Calculated properties

PtZnSi (space group Pnma); r2SCAN; L* (CIELAB colour): 76; color coordinate a*: 4; CIE b*: 2; CIE 1976 a,b chroma: 5
Y2As (space group Pnma); r2SCAN+rVV10; L* (CIELAB colour): 66; color coordinate a*: 8; CIE b*: -2; CIE 1976 a,b chroma: 9
YAu2Al5 (space group Immm); r2SCAN; L* (CIELAB colour): 83; color coordinate a*: -1; CIE b*: -2; CIE 1976 a,b chroma: 2
Ba3Ag4In4 (space group C2/m); r2SCAN; L* (CIELAB colour): 80; color coordinate a*: -2; CIE b*: 18; CIE 1976 a,b chroma: 18